DFT results

rhombohedral CdHgO$_{2}$ (space group R$\bar{3}$m, No. 166) | HSE06 | calculated E$_{g}$ (direct) 1.910 eV
monoclinic Cd$_{3}$Hg$_{2}$Se$_{5}$ (space group Cm, No. 8), magnesium-on-cadmium substitution (site 2 of 2), substitution level 1/9 | LC-ωPBE | calculated largest E$_{g}$ near the Fermi energy 5.483 eV | calculated gap between the highest occupied and lowest unoccupied levels 5.483 eV
monoclinic GaNi$_{4}$Ta(100) (space group C2/m, No. 12), film thickness 8.5 Å | vdW-DF2 | work function 4.9 eV
orthorhombic lanthanum vanadite, phosphorus-on-oxygen substitution (5-fold site), substitution level 1/24 | HSE06 (remark: not the ground state) | calculated largest E$_{g}$ near the Fermi energy 1.706 eV | calculated gap between the highest occupied and lowest unoccupied levels 1.706 eV | cell spin magnetic moment 15 Bohr magnetons | largest atomic spin magnetic moment 1.631 Bohr magnetons [expt.: undoped LaVO3 (perovskite, Pnma): optical gap = 1.0 eV (approximate value)]